With GGA-PBE, we obtain for substitutional Mo on the Nb site (MoNb) in Ba₃Nb₂O₉Sr (P3̄m1) (1 of 4 replaced) a total magnetic moment per cell of 0.999 Bohr magnetons and a highest spin moment of any atom of 0.687 Bohr magnetons.
With LDA, we obtain for Na2Li4MnCl8 (I4/mmm) a highest spin moment of any atom of 4.518 Bohr magnetons and an energy relative to the composition-weighted average of Na₆MnCl₈ and Li₆MnCl₈ in their Fm3̄m forms of 26.23 meV/atom.
With GGA-PBEsol, we obtain for the (110) CuZr₂ surface (C2/m) (film thickness 12.0 Å) a mean density of states in a window of roughly ±0.2 eV centred on EF of 1.120 states/eV per atom.
With r2SCAN+SOC, we obtain for an ultrathin sheet of 1T-SSeTi (3L) a WF of 5.59 eV.